compound	case	theory	remark	intrinsic coercive field from the path's steepest slope (forward) [MV/cm]	intrinsic coercive field from the path's steepest slope (backward) [MV/cm]
wurtzite AlN with Mg on 25% of the cation sites and Zr on 25% of the cation sites, with the dopants filling whole columns along c	stress-free, Al24Mg12Zr12N48 cell, uniform polarization reversal through the layered hexagonal structure	r2SCAN meta-GGA	the same calculation in r2SCAN+rVV10 missed its lab check; real films switch at far lower fields	12.1	12.2